DFT results

Y4Ga5Ge2 [P2/m]; r2SCAN meta-GGA; absorption of a small sphere in water (400 to 700 nm): 14 μm²/μm³; absorption of a small sphere in water (700 to 1350 nm): 6.5 μm²/μm³
PtTe2Se2 [C2/m]; r²SCAN+rVV10; absorption of a small sphere in water (400 to 700 nm): 17 μm²/μm³; absorption of a small sphere in water (700 to 1350 nm): 4.4 μm²/μm³
CaSc3Se4 [Cmmm]; r2SCAN meta-GGA; absorption of a small sphere in water (400 to 700 nm): 18 μm²/μm³; absorption of a small sphere in water (700 to 1350 nm): 27 μm²/μm³
ZrTi2Ni [Cmcm]; r2SCAN meta-GGA; absorption of a small sphere in water (400 to 700 nm): 12 μm²/μm³; absorption of a small sphere in water (700 to 1350 nm): 3.7 μm²/μm³